monoclinic Mg₄₈Si₃₄O₈₅(OH)₆₂ [Pm, no. 6] | DFT-PBE | calculated band gap 4.34 eV